DFT (LDA) run on SnWSeS3, ultrathin sheet finished: mean density of states in a window of roughly ±0.2 eV centred on E_F = 0.279 states/eV per atom
HSE06+D3(BJ) run on Te3Se4 (space group C2/m), under 6 GPa finished: mean density of states in a window of roughly ±0.2 eV centred on E_F = 0.273 states/eV per atom